Calculated properties

crystal	symmetry	system	theory	remark	top optical phonon [cm-1]
tau-MnAl	-	(110) in-plane biaxial strain of -2.4%	DFT-PBEsol	without LO-TO splitting	365
In2PBi	I-42d	at the lattice parameters of In2AsBi	DFT-r2SCAN	without LO-TO splitting	277
Au5BiF8	C2/m	-	DFT-PBEsol	without LO-TO splitting	549
dhcp Pd	-	uniaxial strain ε = +0.8% along [11-20]	DFT-HSE06	without LO-TO splitting	223
Pt6AuSb	Fm-3m	-	vdW-DF-C09	without LO-TO splitting	184
SrCuAsF	P4/nmm	-	DFT-r2SCAN	without LO-TO splitting	295
Cr2Zn	I4/mmm	at the lattice parameters of Cr2Al	DFT-HSE06	without LO-TO splitting	338
Cu2Al	Cmmm	-	DFT-HSE06	doubtful: it relaxed to a cell whose proportions differ from the given one's by over 8%; without LO-TO splitting	298
CaIrSn	P4/nmm	-	DFT-PBEsol	without LO-TO splitting	208
SrPbCu2P2	P-3m1	-	DFT-HSE06	without LO-TO splitting	265
In5P3As2	Cm	at 2 gigapascals	DFT-r2SCAN	without LO-TO splitting	338
SnSi3	P-4m2	-	PET-MAD-S 1.6 (machine-learned potential)	without LO-TO splitting	459
Cd3Hg2S4Se	R3m	-	Stillinger-Weber (force field)	without LO-TO splitting	371
Ga2AlAsSb2	P3m1	+2.25% uniaxial strain along [0001]	DFT-HSE06	without LO-TO splitting	327
Cd4ZnSeTe4	R3m	-	DFT-PBEsol	without LO-TO splitting	189
Hf2SSe2Te	P3m1	-0.75% uniaxial strain along [11-20]	rVV10	without LO-TO splitting	283
MgLa2Al	Fm-3m	-	DFT (LDA)	without LO-TO splitting	209
TiTaCo2Si2	Amm2	-	DFT-r2SCAN	without LO-TO splitting	440
Y2IrNiB2N2	P-4m2	-	DFT-PBEsol	without LO-TO splitting	1003
Al2AsPSe8	P1	at the lattice parameters of Sc2AsPSe8	r²SCAN+D3(BJ)	without LO-TO splitting	436
SiSeH2	Cm	-	DFT (LDA)	doubtful: the cell may not be fully relaxed; without LO-TO splitting	4008
MgPt2In	Cmcm	-	DFT-PBEsol	without LO-TO splitting	303
BiSbTe2I2	Pm	-	HSE06+D3	without LO-TO splitting	173
BaCu2BP	I4mm	-	SevenNet-l3i5 (machine-learned potential)	without LO-TO splitting	366